1. In-Ga-O in the amorphous phase (In:Ga at. ratio 1:2), Ga atom (bonded to 4 O; 2.98 Å from the defect) at an O vacancy holding one H (charge +1; as H on metal; the missing O was bonded to 2 In and 1 Ga; nearest metals Ga at 1.9 Å, In at 2.2 Å, In at 2.4 Å, Ga at 3.0 Å and Ga at 3.4 Å): HSE06 on r2SCAN geometries (remark: such values missed their lab check; a learned potential made the glass; the sign means little, as η is near 1) ⁷¹Ga quadrupolar coupling constant C_Q -14.2 MHz
2. bare (110) face of molybdenum, CF3COOH adsorbed, 1.12 nm² surface unit cell: transition-state theory on r2SCAN+rVV10 Arrhenius activation energy of molecular desorption at 250 °C 2.34 eV, log10 of the pre-exponential factor for molecular desorption in s⁻¹ at 250 °C 18.5, log10 of the rate coefficient for molecular desorption in s⁻¹ at 150 °C -9.4, log10 of the rate coefficient for molecular desorption in s⁻¹ at 250 °C -4.1, log10 of the rate coefficient for molecular desorption in s⁻¹ at 350 °C -0.5, log10 of the rate coefficient for molecular desorption in s⁻¹ at 450 °C 2.1
3. Si(100)-(2×1), with one F on each dimer atom, etch step (*Si)2(*SiF)SiF + HF(g) → (*Si)2SiF2 + *SiHF (HF breaking the Si-Si dimer bond; doped with P; P in place of a subsurface Si, two bonds from the site), 1.18 nm² cell: r2SCAN+rVV10 (remark: a state is metallic, and so sensitive to the k-mesh; for very heavy doping, and the dopant's effect is uncertain by about 0.1 eV) zero-point term in the energy of reaction, referenced to the separated reactants 0.04 eV
4. amorphous In-Ga-Zn oxide (In:Ga:Zn = 10:1:1), H atom (neighbours In at 1.82 Å (which has 4 O), In at 1.98 Å (4 O); nearest O at 2.58 and 2.65 Å) at an O vacancy holding one H (charge -1; as H on metal; the missing O was bonded to 3 In; nearest metals In at 2.1 Å, In at 2.2 Å, In at 2.3 Å, In at 2.6 Å and In at 3.6 Å): DFT (r2SCAN) (remark: such values missed their lab check, which had only other elements; a learned potential made the glass; it may ionize in a larger cell; metals trap two of the electrons, and in HSE06 such forms are almost never as stable as charge +1) C_Q (e²qQ/h) of ²H 0.049 MHz, EFG asymmetry parameter η 0.56
5. F_O in amorphous In-Ga-Zn-O (In:Ga:Zn = 1:1:2), at an O position whose bonds measured 1.84 and 1.88 Å to Ga and 1.97 Å to Zn before the defect was introduced: hybrid DFT (HSE06) (remark: a learned potential made the glass; not checked against measurements; one site in one model; includes a lasting rearrangement of the glass) reaction energy ΔE for V_O (charge 0) + ½F2 → filled site (charge +1) with EF at the conduction band minimum (negative if favourable) -4.64 eV, reaction energy ΔE for V_O (charge +2) + ½F2 → filled site (charge +1) with EF at the conduction band minimum (negative if favourable) -3.89 eV
6. amorphous InGaZnO_x (In/Ga/Zn molar ratio 2/1/2), Ga atom (with a share of the trapped electrons; neighbours O at 1.86, 1.90 and 1.92 Å; nearest metal In at 2.59 Å; 2.45 Å from the defect) at interstitial H (charge -1; as a hydroxyl; nearest metals Zn at 2.3 Å, Ga at 2.5 Å, Ga at 2.5 Å, Zn at 2.6 Å and Zn at 2.8 Å): HSE06 ΔSCF on r2SCAN geometries (remark: not checked against measurements; a learned potential made the glass; metals trap two of the electrons, and in HSE06 such forms are almost never as stable as charge +1; without the cell's charged background, about 0.2 eV higher per unit of positive charge) EB(Ga 2p) − ⟨EB(Ga 2p, defect-free film)⟩ -0.25 eV
7. gas-phase dissociative ionization e⁻ + Rh(C5Me5)(CO)2 → Rh(CO)2⁺ + C5Me5 + 2 e⁻: ωB97M-V//ωB97X-D3(BJ) (remark: not checked against measurements; a ground state's spin is unsure) minimum energy thermochemically required for the reaction at 0 K 11.32 eV
8. β-trisilicon tetranitride, Au interstitial (Au_{i}), under the most favourable growth conditions for the dopant, Δμ_Au = 0 eV relative to the elemental phase: r2SCAN with HSE06 band edges (remark: a lower state may be missing; not checked against measurements) formation energy in the +2 charge state with the Fermi level at the valence band maximum 1.71 eV, formation energy in the +1 charge state with the Fermi level at the valence band maximum 1.61 eV, formation energy in the 0 charge state with the Fermi level at the valence band maximum 4.80 eV, formation energy in the -1 charge state with the Fermi level at the valence band maximum 8.20 eV, defect formation energy E^f for a mid-gap Fermi level 4.50 eV
9. cubic diamond (carbon), S substitutional (SC), 1E20 defects/cc, defect charge +2, free-carrier scattering off: HSE06 (partly with r2SCAN force constants) + T-matrix and Boltzmann transport (remark: the same calculation in r2SCAN missed its lab check on dopants that give free carriers; from a small supercell, whose images affect the defect strongly) drop in κ_lat at T = 300 K 58 %, defect contribution to the thermal resistivity at 300 K 0.54 m K/kW
10. H-terminated Si0.5Ge0.5(100)-(2×1) (one H per dimer atom), band of the rock of CH3 bonded to Si (mixed with the antisymmetric Si-C stretch of CH3 bonded to Si; the 3rd highest in wavenumber of 3 such; 3 modes per cell) at the reacting site after the step Si-H* + SiMe3(NMe2) → Si-SiMe3* + HNMe2, 1.2 nm² supercell: rev-vdW-DF2 (remark: one random arrangement of the alloy; the product may have lower forms) harmonic band position averaged over modes with intensities as weights 676 cm⁻¹
11. Si substituting for Ru at the metastable form of the coincidence interface of RuAl(110) with O-terminated α-quartz SiO2(0001), one solute atom per 1.26 nm², matched at 10:6 surface cells, rotated by 0°, SiO2 strained by 1.1% and -1%: RPBE (remark: the same calculation in r2SCAN missed its lab check; an idealized interface, with no sites tried inside the SiO2; the partner has distorted; the clean interface may be only metastable; the host has moments that may be an artifact; the interface was relaxed in a higher electronic state; the conductor would break within itself first; the fracture surfaces are metastable; the bare oxygen-rich face may have a lower form) Rice-Wang change in work of separation per solute atom, solute on the RuAl fracture surface (negative if embrittling) 0.21 eV
12. adsorbate-free Ru (0001) facet, surface Ru atom (bonded to H and 9 Ru, and to C of the adsorbate; level with the adsorbate-free surface's top heavy atom; one of 2 alike) beside reacted HfCp2Cl2 (split into C10H10ClHf (on Ru) and Cl (on Ru)), adsorption density 0.99 nm⁻²: RPBE ΔSCF on r2SCAN+rVV10 geometries (remark: its lab check passed, but had no case like this; other products may be lower) Ru 3d5/2 binding energy (referenced to the Fermi level, calibrated to one measured line) 279.76 eV, Ru 3d5/2 BE shift from the substrate signal -0.24 eV